Calculated properties

ωB97X-D3(BJ) run on gaseous MoO2Cl(NH2)⁻, doublet, anion of: amidochlorodioxomolybdenum (remark: a structure keeps a stray imaginary mode) finished: zero-point energy = 0.859 eV, highest harmonic wavenumber = 3684 cm-1
ωB97X-D3(BJ) run on gaseous B(OH)2⁻, singlet, anion of: dihydroxoboron finished: zero-point energy = 0.841 eV, lowest harmonic wavenumber = 475 cm-1, highest harmonic wavenumber = 3942 cm-1
ωB97X-D3(BJ) run on gaseous ZrMeF3, name: trifluoro(methyl)zirconium finished: zero-point energy = 1.103 eV, lowest harmonic wavenumber = 65 cm-1, highest harmonic wavenumber = 3121 cm-1
ωB97X-D3(BJ) run on gaseous SiBr2⁻, doublet, anion of: dibromosilylene finished: zero-point energy = 0.046 eV